At the Boltzmann equation in r²SCAN level, Sc2O3 (scandium oxide) [Pbcn, orthorhombic] (temperature: 300) shows an orientationally averaged κ_lat at 300 K from r2SCAN of 9.4 W/m-K, a lattice thermal conductivity along the least conductive direction at 300 K (BTE, r2SCAN) of 8.96 W/m-K, an anisotropy factor κ_lat(max)/κ_lat(min) at T = 300 K from the BTE with the r2SCAN meta-GGA of 1.12, a mean relative phonon linewidth at 300 K (BTE, r2SCAN) of 1.89 % and a relative coherence contribution to the lattice thermal conductivity at 300 K (BTE, r2SCAN) of 8.05 %. Experiment gives Sc2O3 (Ia-3) a thermal conductivity of 16.5 W/(m K) (single crystal).
At the Boltzmann equation in r²SCAN level, Be2GeSiN4 [I-4, tetragonal] (temperature: 300) shows an orientationally averaged κ_lat at 300 K from r2SCAN of 96.5 W/m-K, a lattice thermal conductivity along the least conductive direction at 300 K (BTE, r2SCAN) of 89.50 W/m-K, an anisotropy factor κ_lat(max)/κ_lat(min) at T = 300 K from the BTE with the r2SCAN meta-GGA of 1.23, a mean relative phonon linewidth at 300 K (BTE, r2SCAN) of 0.19 % and a relative coherence contribution to the lattice thermal conductivity at 300 K (BTE, r2SCAN) of 0.09 %.
At the Boltzmann equation in r²SCAN level, ZnGeN2 (zinc germanium nitride) [Pmc21, orthorhombic] (temperature: 300) shows an orientationally averaged κ_lat at 300 K from r2SCAN of 72.5 W/m-K, a lattice thermal conductivity along the least conductive direction at 300 K (BTE, r2SCAN) of 59.91 W/m-K, an anisotropy factor κ_lat(max)/κ_lat(min) at T = 300 K from the BTE with the r2SCAN meta-GGA of 1.41, a mean relative phonon linewidth at 300 K (BTE, r2SCAN) of 0.59 % and a relative coherence contribution to the lattice thermal conductivity at 300 K (BTE, r2SCAN) of 0.20 %.
At the Boltzmann equation in r²SCAN level, BeAlAsTe [R3m, rhombohedral] (temperature: 300) shows an orientationally averaged κ_lat at 300 K from r2SCAN of 55.4 W/m-K, a lattice thermal conductivity along the least conductive direction at 300 K (BTE, r2SCAN) of 45.46 W/m-K, an anisotropy factor κ_lat(max)/κ_lat(min) at T = 300 K from the BTE with the r2SCAN meta-GGA of 1.33, a mean relative phonon linewidth at 300 K (BTE, r2SCAN) of 0.32 % and a relative coherence contribution to the lattice thermal conductivity at 300 K (BTE, r2SCAN) of 0.14 %.
At the Boltzmann equation in r²SCAN level, skutterudite LaFe3CoSb12 [R-3, rhombohedral] (temperature: 300) shows an orientationally averaged κ_lat at 300 K from r2SCAN of 3.76 W/m-K, a lattice thermal conductivity along the least conductive direction at 300 K (BTE, r2SCAN) of 3.70 W/m-K, an anisotropy factor κ_lat(max)/κ_lat(min) at T = 300 K from the BTE with the r2SCAN meta-GGA of 1.05, a mean relative phonon linewidth at 300 K (BTE, r2SCAN) of 0.80 % and a relative coherence contribution to the lattice thermal conductivity at 300 K (BTE, r2SCAN) of 5.00 %. As measured, LaFe3CoSb12 (Im-3) has a thermal conductivity of 1.6 W/(m K) (300 K).
At the Boltzmann equation in r²SCAN level, Li2BeSiO4 [Pc] (temperature: 300) shows an orientationally averaged κ_lat at 300 K from r2SCAN of 27.1 W/m-K, a lattice thermal conductivity along the least conductive direction at 300 K (BTE, r2SCAN) of 25.16 W/m-K, an anisotropy factor κ_lat(max)/κ_lat(min) at T = 300 K from the BTE with the r2SCAN meta-GGA of 1.14, a mean relative phonon linewidth at 300 K (BTE, r2SCAN) of 0.67 % and a relative coherence contribution to the lattice thermal conductivity at 300 K (BTE, r2SCAN) of 1.55 %.
At the Boltzmann equation in r²SCAN level, Be2TeSe [I-42d, tetragonal] (temperature: 300) shows an orientationally averaged κ_lat at 300 K from r2SCAN of 42.4 W/m-K, a lattice thermal conductivity along the least conductive direction at 300 K (BTE, r2SCAN) of 41.80 W/m-K, an anisotropy factor κ_lat(max)/κ_lat(min) at T = 300 K from the BTE with the r2SCAN meta-GGA of 1.04, a mean relative phonon linewidth at 300 K (BTE, r2SCAN) of 0.30 % and a relative coherence contribution to the lattice thermal conductivity at 300 K (BTE, r2SCAN) of 0.00 %.
According to Boltzmann equation in r²SCAN, BeAl2SiAs4 [I-4, tetragonal] (temperature: 300) has an orientationally averaged κ_lat at 300 K from r2SCAN of 84.8 W/m-K, a lattice thermal conductivity along the least conductive direction at 300 K (BTE, r2SCAN) of 75.60 W/m-K, an anisotropy factor κ_lat(max)/κ_lat(min) at T = 300 K from the BTE with the r2SCAN meta-GGA of 1.18, a mean relative phonon linewidth at 300 K (BTE, r2SCAN) of 0.30 % and a relative coherence contribution to the lattice thermal conductivity at 300 K (BTE, r2SCAN) of 0.08 %.
According to Boltzmann equation in r²SCAN, Rb2ZnSiTe4 [I-42m, tetragonal] (temperature: 300) has an orientationally averaged κ_lat at 300 K from r2SCAN of 1.03 W/m-K, a lattice thermal conductivity along the least conductive direction at 300 K (BTE, r2SCAN) of 0.64 W/m-K, an anisotropy factor κ_lat(max)/κ_lat(min) at T = 300 K from the BTE with the r2SCAN meta-GGA of 2.81, a mean relative phonon linewidth at 300 K (BTE, r2SCAN) of 2.46 % and a relative coherence contribution to the lattice thermal conductivity at 300 K (BTE, r2SCAN) of 8.12 %.
According to Boltzmann equation in r²SCAN, BeWN2 [P63mc, hexagonal] (temperature: 300) has an orientationally averaged κ_lat at 300 K from r2SCAN of 42.6 W/m-K, a lattice thermal conductivity along the least conductive direction at 300 K (BTE, r2SCAN) of 35.01 W/m-K, an anisotropy factor κ_lat(max)/κ_lat(min) at T = 300 K from the BTE with the r2SCAN meta-GGA of 1.32, a mean relative phonon linewidth at 300 K (BTE, r2SCAN) of 1.17 % and a relative coherence contribution to the lattice thermal conductivity at 300 K (BTE, r2SCAN) of 0.29 %.
According to Boltzmann equation in r²SCAN, RbNaCaI3Br [Pnma, orthorhombic] (temperature: 300) has an orientationally averaged κ_lat at 300 K from r2SCAN of 0.38 W/m-K, a lattice thermal conductivity along the least conductive direction at 300 K (BTE, r2SCAN) of 0.21 W/m-K, an anisotropy factor κ_lat(max)/κ_lat(min) at T = 300 K from the BTE with the r2SCAN meta-GGA of 3.02, a mean relative phonon linewidth at 300 K (BTE, r2SCAN) of 6.50 % and a relative coherence contribution to the lattice thermal conductivity at 300 K (BTE, r2SCAN) of 31.00 %.
According to Boltzmann equation in r²SCAN, CrMoN4 [Pmmn, orthorhombic] (temperature: 300) has an orientationally averaged κ_lat at 300 K from r2SCAN of 99.9 W/m-K, a lattice thermal conductivity along the least conductive direction at 300 K (BTE, r2SCAN) of 82.94 W/m-K, an anisotropy factor κ_lat(max)/κ_lat(min) at T = 300 K from the BTE with the r2SCAN meta-GGA of 1.35, a mean relative phonon linewidth at 300 K (BTE, r2SCAN) of 0.24 % and a relative coherence contribution to the lattice thermal conductivity at 300 K (BTE, r2SCAN) of 0.15 %.
At the Boltzmann equation in r²SCAN level, zircon-type LuVO4 [I41/amd] (temperature: 300) shows an orientationally averaged κ_lat at 300 K from r2SCAN of 6.8 W/m-K, a lattice thermal conductivity along the least conductive direction at 300 K (BTE, r2SCAN) of 6.48 W/m-K, an anisotropy factor κ_lat(max)/κ_lat(min) at T = 300 K from the BTE with the r2SCAN meta-GGA of 1.16, a mean relative phonon linewidth at 300 K (BTE, r2SCAN) of 2.27 % and a relative coherence contribution to the lattice thermal conductivity at 300 K (BTE, r2SCAN) of 5.06 %. When it is measured, the thermal conductivity is 7.5 W/(m K) (single crystal, along a, undoped, approximate literature average).
According to Boltzmann equation in r²SCAN, Sc3AlO6 [R-3, rhombohedral] (temperature: 300) has an orientationally averaged κ_lat at 300 K from r2SCAN of 17.2 W/m-K, a lattice thermal conductivity along the least conductive direction at 300 K (BTE, r2SCAN) of 15.66 W/m-K, an anisotropy factor κ_lat(max)/κ_lat(min) at T = 300 K from the BTE with the r2SCAN meta-GGA of 1.15, a mean relative phonon linewidth at 300 K (BTE, r2SCAN) of 1.13 % and a relative coherence contribution to the lattice thermal conductivity at 300 K (BTE, r2SCAN) of 4.52 %.
At the Boltzmann equation in r²SCAN level, double perovskite La2MgSnO6 (temperature: 300) shows an orientationally averaged κ_lat at 300 K from r2SCAN of 4.8 W/m-K, a lattice thermal conductivity along the least conductive direction at 300 K (BTE, r2SCAN) of 4.28 W/m-K, an anisotropy factor κ_lat(max)/κ_lat(min) at T = 300 K from the BTE with the r2SCAN meta-GGA of 1.22, a mean relative phonon linewidth at 300 K (BTE, r2SCAN) of 2.46 % and a relative coherence contribution to the lattice thermal conductivity at 300 K (BTE, r2SCAN) of 8.00 %.
At the Boltzmann equation in r²SCAN level, YTaRu4Sn2 [I41/amd] (temperature: 300) (remark: without scattering by electrons) shows an orientationally averaged κ_lat at 300 K from r2SCAN of 9.2 W/m-K, a lattice thermal conductivity along the least conductive direction at 300 K (BTE, r2SCAN) of 8.71 W/m-K and an anisotropy factor κ_lat(max)/κ_lat(min) at T = 300 K from the BTE with the r2SCAN meta-GGA of 1.08.
At the Boltzmann equation in r²SCAN level, CuIrO2 [R-3m, rhombohedral] (temperature: 300) shows an orientationally averaged κ_lat at 300 K from r2SCAN of 77.0 W/m-K, a lattice thermal conductivity along the least conductive direction at 300 K (BTE, r2SCAN) of 57.74 W/m-K, an anisotropy factor κ_lat(max)/κ_lat(min) at T = 300 K from the BTE with the r2SCAN meta-GGA of 1.50, a mean relative phonon linewidth at 300 K (BTE, r2SCAN) of 0.26 % and a relative coherence contribution to the lattice thermal conductivity at 300 K (BTE, r2SCAN) of 0.08 %.
At the Boltzmann equation in r²SCAN level, RbB2PO6 [Pna21, orthorhombic] (temperature: 300) shows an orientationally averaged κ_lat at 300 K from r2SCAN of 1.57 W/m-K, a lattice thermal conductivity along the least conductive direction at 300 K (BTE, r2SCAN) of 0.30 W/m-K, an anisotropy factor κ_lat(max)/κ_lat(min) at T = 300 K from the BTE with the r2SCAN meta-GGA of 10.07, a mean relative phonon linewidth at 300 K (BTE, r2SCAN) of 4.76 % and a relative coherence contribution to the lattice thermal conductivity at 300 K (BTE, r2SCAN) of 22.71 %.
According to Boltzmann equation in r²SCAN, CdIn2GeN4 [Pmn21] (temperature: 300) has an orientationally averaged κ_lat at 300 K from r2SCAN of 29.2 W/m-K, a lattice thermal conductivity along the least conductive direction at 300 K (BTE, r2SCAN) of 26.36 W/m-K, an anisotropy factor κ_lat(max)/κ_lat(min) at T = 300 K from the BTE with the r2SCAN meta-GGA of 1.16, a mean relative phonon linewidth at 300 K (BTE, r2SCAN) of 0.53 % and a relative coherence contribution to the lattice thermal conductivity at 300 K (BTE, r2SCAN) of 0.43 %.
At the Boltzmann equation in r²SCAN level, GaGe8As [Imm2, orthorhombic] (temperature: 300) shows an orientationally averaged κ_lat at 300 K from r2SCAN of 39.7 W/m-K, a lattice thermal conductivity along the least conductive direction at 300 K (BTE, r2SCAN) of 35.70 W/m-K, an anisotropy factor κ_lat(max)/κ_lat(min) at T = 300 K from the BTE with the r2SCAN meta-GGA of 1.21, a mean relative phonon linewidth at 300 K (BTE, r2SCAN) of 0.45 % and a relative coherence contribution to the lattice thermal conductivity at 300 K (BTE, r2SCAN) of 1.94 %.
According to Boltzmann equation in r²SCAN, KCaSiS3 [C2/m] (temperature: 300) has an orientationally averaged κ_lat at 300 K from r2SCAN of 2.07 W/m-K, a lattice thermal conductivity along the least conductive direction at 300 K (BTE, r2SCAN) of 1.42 W/m-K, an anisotropy factor κ_lat(max)/κ_lat(min) at T = 300 K from the BTE with the r2SCAN meta-GGA of 1.76, a mean relative phonon linewidth at 300 K (BTE, r2SCAN) of 1.99 % and a relative coherence contribution to the lattice thermal conductivity at 300 K (BTE, r2SCAN) of 10.60 %.
At the Boltzmann equation in r²SCAN level, antifluorite dicalcium silicide (temperature: 300) shows an orientationally averaged κ_lat at 300 K from r2SCAN of 8.94 W/m-K, a lattice thermal conductivity along the least conductive direction at 300 K (BTE, r2SCAN) of 8.94 W/m-K, an anisotropy factor κ_lat(max)/κ_lat(min) at T = 300 K from the BTE with the r2SCAN meta-GGA of 1.00, a mean relative phonon linewidth at 300 K (BTE, r2SCAN) of 2.10 % and a relative coherence contribution to the lattice thermal conductivity at 300 K (BTE, r2SCAN) of 2.00 %.
At the Boltzmann equation in r²SCAN level, Lu2O3 (lutetium oxide) [Ia-3, cubic] (temperature: 300) shows an orientationally averaged κ_lat at 300 K from r2SCAN of 13.8 W/m-K, a lattice thermal conductivity along the least conductive direction at 300 K (BTE, r2SCAN) of 13.81 W/m-K, an anisotropy factor κ_lat(max)/κ_lat(min) at T = 300 K from the BTE with the r2SCAN meta-GGA of 1.00, a mean relative phonon linewidth at 300 K (BTE, r2SCAN) of 1.25 % and a relative coherence contribution to the lattice thermal conductivity at 300 K (BTE, r2SCAN) of 7.49 %. Experimentally, it has a thermal conductivity of 12.2 W/(m K) (bixbyite, 298 K, undoped).
At the Boltzmann equation in r²SCAN level, Mg2ZrSnO6 [R3] (temperature: 300) shows an orientationally averaged κ_lat at 300 K from r2SCAN of 9.6 W/m-K, a lattice thermal conductivity along the least conductive direction at 300 K (BTE, r2SCAN) of 9.56 W/m-K, an anisotropy factor κ_lat(max)/κ_lat(min) at T = 300 K from the BTE with the r2SCAN meta-GGA of 1.01, a mean relative phonon linewidth at 300 K (BTE, r2SCAN) of 1.62 % and a relative coherence contribution to the lattice thermal conductivity at 300 K (BTE, r2SCAN) of 3.50 %.